DFT results

Ni(111) on MgTiO3(0001) (ilmenite structure) | r2SCAN+rVV10 | vertical distance across the interface 2.20 Å
F-43m BeSe(110) on R-3c Ga2O3(01-12) | r2SCAN+rVV10 | interface separation energy 1.39 J/m² | d_min (film–substrate) 1.58 Å | potential step due to the interface dipole 1.54 eV
HfO₂/crystalline WZn interface | r2SCAN (remark: a learned potential made the glass; this method failed its lab check) | EWF 3.937 eV
Re2P on Ge(001) | r2SCAN | interface energy per unit area 1.48 J/m²
N in place of Si at the interface of CoSi2(110) on Si(110), 1.59×10¹⁴ per cm² | HSE06 (remark: another sort of site lies lower; the contact is strongly strained; a lone dopant may differ; an idealized interface; the same calculation in r2SCAN failed its lab check) | solute segregation energy ΔE_seg referenced to a bulk-like site in Si -1.03 eV
TiAl on Cd2SeTe(001) | r2SCAN with HSE06 band edges (remark: this method failed a lab check: a barrier's change between two contacts on one III–V crystal; this method failed a lab check: a barrier's change between two nitrides or other such compounds on Si or Ge) | Schottky barrier height for electrons -0.04 eV | Schottky barrier height for holes 1.13 eV
P63/mmc Nb2GaC(0001) on P-3m1 HfS2(0001) | r2SCAN+rVV10 | d_min (film–substrate) 2.41 Å | potential step due to the interface dipole -0.46 eV
Rh₂P(110)/TaN(101̄1) (P6̄2m) interface | r2SCAN+rVV10 | interface separation energy 2.88 J/m² | d_min (film–substrate) 1.99 Å | ΔΦ (Rh₂P relative to TaN) 0.83 eV
P4/mbm Nb3B2(100) on Fm-3m KH(100) | r2SCAN+rVV10 with HSE06 band edges (remark: this method failed a lab check: a barrier's change between two metals on one substrate) | Schottky barrier height for electrons 0.73 eV | Schottky barrier height for holes 3.77 eV
Re(0001) in contact with fluorite-structured CoSi₂(111) | r2SCAN+rVV10 | vertical distance across the interface 2.00 Å
Ca₂N–Ge(110) interface | r2SCAN | interface energy per unit area -0.14 J/m²
crystalline Ni on amorphous ZrO2 | r2SCAN (remark: a learned potential made the glass) | metal work function after separation from the dielectric 4.804 eV | unrelaxed work of separation 1.400 J/m²
Bi₂O₂Se(101)/Na₂Se(110) heterojunction | r2SCAN+rVV10 with HSE06 band edges | VBO (Bi₂O₂Se − Na₂Se) -0.23 eV
Zr₀.₆La₀.₄O₁.₈/GaN insulator-semiconductor interface | r2SCAN with hybrid band edges (remark: a learned potential made the glass; this method failed a lab check: barrier for electrons) | conduction band offset (Zr₀.₆La₀.₄O₁.₈ relative to GaN) 1.514 eV
Li₂ZrF₆(101̄0)/HgCdO₂(111̄) heterojunction | r2SCAN+rVV10 with HSE06 band edges | VBO (Li₂ZrF₆ − HgCdO₂) -4.56 eV | CBO (Li₂ZrF₆ − HgCdO₂) 2.58 eV
PbBr₂(100)/MgTa₂O₆(100) interface | r2SCAN+rVV10 | interface separation energy 0.45 J/m² | d_min (film–substrate) 2.48 Å | potential step due to the interface dipole -0.21 eV
F-43m GaAs(110) on Pca21 HfO2(110) | r2SCAN+rVV10 | interface separation energy 0.85 J/m² | d_min (film–substrate) 1.85 Å | potential step due to the interface dipole 1.90 eV
amorphous SiO₂/largely crystalline HfO₂ with a mixed oxide layer of 50% Cs and 50% Hg | r2SCAN (remark: a learned potential made the glass) | ΔVt -1.656 V | thickness increase 3.236 Å | ΔE per cation vs. crystalline oxide -1.076 eV
ScSe(100)/cubic GeTe(100) | r2SCAN+rVV10 with HSE06 band edges (remark: this method failed a lab check: a barrier's change between two metals on one substrate) | Schottky barrier height for electrons -0.01 eV | Schottky barrier height for holes 0.29 eV
Al₀.₉₃₇₅Ga₀.₀₆₂₅As₀.₉₃₇₅Sb₀.₀₆₂₅/Al₀.₆₈₇₅Ga₀.₃₁₂₅As₀.₈₇₅Sb₀.₁₂₅, strained to GaAs (001) | HSE06 with spin–orbit coupling | CBO (Al₀.₆₈₇₅Ga₀.₃₁₂₅As₀.₈₇₅Sb₀.₁₂₅ − Al₀.₉₃₇₅Ga₀.₀₆₂₅As₀.₉₃₇₅Sb₀.₀₆₂₅) 0.100 eV | VBO (Al₀.₉₃₇₅Ga₀.₀₆₂₅As₀.₉₃₇₅Sb₀.₀₆₂₅ − Al₀.₆₈₇₅Ga₀.₃₁₂₅As₀.₈₇₅Sb₀.₁₂₅) -0.262 eV | calculated band gap E_g of Al₀.₉₃₇₅Ga₀.₀₆₂₅As₀.₉₃₇₅Sb₀.₀₆₂₅ 1.788 eV | calculated band gap E_g of Al₀.₆₈₇₅Ga₀.₃₁₂₅As₀.₈₇₅Sb₀.₁₂₅ 1.626 eV
In in place of Ge or Si at the interface of NiSi0.5Ge0.5(10-1) on Si0.5Ge0.5(111), 1.88×10¹⁴ per cm² | r2SCAN (remark: an idealized interface; this method failed its lab check) | relative energy (Ge site in the 2nd atomic layer of NiSi₀.₅Ge₀.₅ vs. main interface site) 0.18 eV | ΔE (substituting for Ge in bulk NiSi₀.₅Ge₀.₅, relative to the main interface site) 0.65 eV
Al₂O₃/crystalline Hf₃MoN₄ interface, with 7 interfacial O atoms per nm² | r2SCAN with HSE06 band edges (remark: a learned potential made the glass; doubtful) | Schottky barrier height for holes 2.804 eV
MgSb₂O₆(100)/cubic GeTe(100) interface | r2SCAN+rVV10 | interface separation energy 0.96 J/m² | d_min (film–substrate) 1.81 Å | potential step due to the interface dipole 1.47 eV
RuO₂–GaAs(110) interface | r2SCAN with HSE06 band edges (remark: this method failed a lab check: a barrier's change between two contacts on one III–V crystal; this method failed a lab check: a barrier's change between two nitrides or other such compounds on Si or Ge) | Schottky barrier height for electrons 0.93 eV | Schottky barrier height for holes 0.29 eV; vs experiment: RuO2 on GaAs: Schottky barrier for electrons 0.7 eV (n-type)